First-principles data

Q: What does r²SCAN give for rhombohedral NaGaAlSnAs₃ in R3m, no. 160?
A: The bulk modulus B_0 is 43 GPa.

Task: estimate the r²SCAN result for RbKSnSi3As6 in C2/c.
Answer: bulk modulus B_0 36 GPa